Computed values

Crystal, Symmetry, System, Method, Minimum Pd–P interatomic distance in charge state -2 [Å], off-center displacement of Pd (charge state -2) [Å]
InAl3P4, P-43m, "Pd on In's site, an ordered alloy", DD-RSH-CAM, 2.39, 0.01